DFT results

C<sub>26</sub>H<sub>14</sub>Cl<sub>2</sub>N<sub>2</sub>O<sub>4</sub> in P-1 by r²SCAN+rVV10 → elastic constant C<sub>11</sub> 16.1 GPa, elastic constant C<sub>12</sub> 9.8 GPa, elastic constant C<sub>13</sub> 5.8 GPa, elastic constant C<sub>22</sub> 16.4 GPa, elastic constant C<sub>23</sub> 15.1 GPa, elastic constant C<sub>33</sub> 244 GPa
TiAuGa in Immm by r2SCAN meta-GGA → mean Bader charge on titanium atoms 1.33 e, mean Bader charge on gold atoms -1.29 e, mean Bader charge on gallium atoms -0.04 e
Cs<sub>2</sub>NbTe<sub>3</sub> in Cmcm by r²SCAN+rVV10 → magnitude of the Nb quadrupole coupling constant 85.7 MHz, highest pure quadrupole resonance frequency of niobium 14.3 MHz
Nd2ZrSe5 in Pnma by r²SCAN shifted to the HSE06 gap → n<sub>∞</sub> 3.03, electronic dielectric constant 9.19, index of refraction at 589 nm 3.53, birefringence in the long-wavelength limit 0.098, birefringence at 589 nm 0.219, E<sub>onset</sub> (direct absorption, α = 1/μm) 1.92 eV
La<sub>2</sub>CuAsS<sub>5</sub> in Cmc2<sub>1</sub> by r2SCAN meta-GGA → volume 22.2 Å3/atom
CsLiZnCl<sub>4</sub> in P2<sub>1</sub>/m by r²SCAN+rVV10 → principal EFG component V<sub>zz</sub> at the Cs site -2.07 ×10²¹ V/m², electric field gradient asymmetry η at the cesium nucleus 0.17, magnitude of the Cs quadrupole coupling constant 0.172 MHz, highest pure quadrupole resonance frequency of cesium 0.037 MHz, principal EFG component V<sub>zz</sub> at the Li site -0.021 ×10²¹ V/m², electric field gradient asymmetry η at the lithium nucleus 0.99
CsNaUCl6 in P-31c by r²SCAN+U → electron DOS effective mass 18 m_0, N<sub>c</sub> at 300 K 1.9e+21 cm^-3, energy difference from the first conduction band to the next with the same spin 0.00 eV, energy offset to the CBM of the other spin channel 0.91 eV, hole DOS mass m<sub>dh</sub> 17 m_0, hole effective density of states (Nv) at 300 K 1.7e+21 cm^-3
TiV<sub>2</sub>Sn in Ama2 by r2SCAN meta-GGA → electronic density of states N(E<sub>F</sub>) with SO coupling 0.76 per eV per atom
WCo<sub>3</sub> in Pm-3m by r2SCAN meta-GGA → NN W–Co separation 2.52 Å
Cs3Rb(O2)4 in I-42m by r²SCAN+rVV10 shifted to the HSE06 gap → calculated onset energy in excess of the band gap E<sub>g</sub> 0.10 eV, E<sub>onset</sub> (direct absorption, α = 10/μm) 2.72 eV, optical absorption coefficient for vertical transitions at a wavelength of 589 nm 0.00 per μm, ideal solar cell efficiency for a 0.5 μm thick absorber with direct absorption only 7.2 %
AmGeF7 in P21 by r2SCAN meta-GGA → americium site moment 5.38 μB
freieslebenite (AgPbSbS<sub>3</sub>) by r2SCAN meta-GGA → energy spacing of the two uppermost valence bands 0.00 eV
Sr2Rh3Cu in R-3m by r2SCAN meta-GGA → D(E<sub>F</sub>) 0.60 per eV per atom
ScCu2Ga2 in P4/nmm by r2SCAN meta-GGA → unscreened free-electron (Drude) plasma energy 5.97 eV, smallest principal value of unscreened ħω_p 5.55 eV, lowest plasmon frequency 14.29 eV, plasmonic quality factor −ε<sub>1</sub>/ε<sub>2</sub> at 633 nm 0.30, solar absorptance at zero transmittance 36 %, T<sub>lum</sub> (film thickness 10 nm) 36 %
CaHfZn in P4/nmm by r2SCAN meta-GGA → electron population outside the atomic regions per formula unit 0.03
SrCa3Rh in Pm by r2SCAN meta-GGA → Sr 4d partial density of states at the Fermi level per eV per Sr atom 0.62, Ca 3d partial density of states at the Fermi level per eV per Ca atom 0.37, Rh 4d partial density of states at the Fermi level per eV per Rh atom 0.21